Computed values

compound & symmetry & system & functional & remark & result \\
\hline
4H-ZnS & P63mc & As substituting for Zn (site 2 of 2), 1 in 16 & TASK & - & net magnetic moment of the simulation cell (spin only) 1.008 μ_B; highest spin moment of any atom 0.388 μ_B \\
MgHgZn2S4 & R3m & (11-20) surface, 5.9 Å film & HSE06 & - & ⟨d_NN⟩ 2.334 angstrom; distance between the top and bottom atomic planes of the slab 4.457 angstrom; separation of the closest pair of atoms 2.250 angstrom \\
YNi2Al3 & P6/mmm & Si substituting for Al (site 1 of 2), 1 in 18 & PBEsol & - & substitution energy -0.20 eV \\
Hf2N2O & I4/mmm & substitutional arsenic impurity at the oxygen site (As(O)), substituted fraction x = 1/5 & r2SCAN & - & a-axis length 3.966 angstrom; cell length c 11.22 angstrom; mean dopant-site bond length (CN = 2) 2.479 angstrom; relative change in volume per atom 2.972 % \\
WRh4Pt4 & I4/mmm & (110) surface, 11.5 Å film & rMS-RPBEl & doubtful: it includes the strain energy of another functional's geometry & E_surf 2.26 J m⁻² \\
ordered Sn0.5Ge0.25Si0.25 & Cm & neutral silicon-site vacancy (V(Si)) (site 3 of 3), 24 atoms per supercell, pure elements as reference & r2SCAN & - & defect formation energy 1.92 eV \\
Y5Te & - & thin (110)-oriented layer, around 13 angstroms thick, outermost yttrium swapped out for lutetium & HSE06 & - & work function 2.83 eV \\
ordered In0.5Ga0.5Sb & Pm & neutral antimony-site vacancy (V(Sb)) (site 2 of 6), 24 atoms per supercell, pure elements as reference & PET-OMat-S (machine-learned potential) & - & defect formation energy 1.85 eV \\
chalcopyrite cadmium silicon phosphide & - & substitutional tantalum impurity at the cadmium site (Ta(Cd)), substituted fraction x = 1/10 & r2SCAN & - & net magnetic moment of the simulation cell (spin only) 1 μ_B; highest spin moment of any atom 0.437 μ_B \\
MgHg2Zn2Te5 & I-4m2 & substitutional gold impurity at the magnesium site (Au(Mg)), substituted fraction x = 1/5 & PET-OMat-S (machine-learned potential) & - & substitution energy 1.89 eV \\
Cr2Pd3Pt5 & Pm & - & r2SCAN & not the ground state & bulk modulus B 208 GPa \\
3R-lithium titanium disulfide & - & substitutional bromine impurity at the sulfur site (Br(S)), 12.5% Br-doped & HSE06 & - & average DOS within approximately ±0.4 eV of the Fermi level 0.362 states/eV per atom \\
FeRh2Sn & I4/mmm & - & PBEsol+DMFT & - & largest screened d-shell local moment in the paramagnetic phase 2.858 μ_B; largest equal-time local magnetic moment of any d shell 2.988 μ_B \\
Ta3Ru & Pm-3n & neutral nitrogen interstitial (N(i)), 32 atoms per supercell & r2SCAN+SOC & - & average DOS within approximately ±0.4 eV of the Fermi level 0.566 states/eV per atom \\
V3GaC & Cmcm & substitutional boron impurity at the carbon site (B(C)), substituted fraction x = 1/6 & r2SCAN & - & a-axis length 2.986 angstrom; b lattice parameter 10.13 angstrom; cell length c 7.965 angstrom; mean dopant-site bond length (CN = 6) 2.062 angstrom; relative change in volume per atom 0.477 % \\
rock-salt zirconium carbide & Fm-3m & substitutional rhodium impurity at the zirconium site (Rh(Zr)), substituted fraction x = 1/16 & vdW-DF3-opt1 & - & average DOS within approximately ±0.4 eV of the Fermi level 0.265 states/eV per atom \\